DFT results

Q: What does r²SCAN give for In migration along the Σ5 (210)[001] symmetric tilt grain boundary in fcc Ir (remark: this method missed its lab check)?
A: The segregation energy, E_seg, with respect to the most stable bulk site in Ir (negative for attraction) is -1.12 eV.

Task: estimate the r²SCAN result for P diffusion along the Ir(111)/N-terminated TiN(111) coincidence interface (periodic interface cell with 16:13 surface cells, 13.9° between the lattices, TiN strain 0.8% × 0.8%) (remark: this method missed its lab check; an idealized interface).
Answer: segregation energy, E_seg, with respect to the most stable bulk site in Ir (negative for attraction) -2.65 eV

Q: What does r²SCAN give for In diffusion along the coincidence-site-lattice interface between Ir(111) and O-terminated α-quartz SiO2(0001) (periodic interface cell with 13:4 surface cells, 13.9° between the lattices, SiO2 strain -0.4% × -0.4%) (remark: this method missed its lab check; an idealized interface; metastable, as the host can rebuild around the defect)?
A: The segregation energy, E_seg, with respect to the most stable bulk site in Ir (negative for attraction) is -1.99 eV.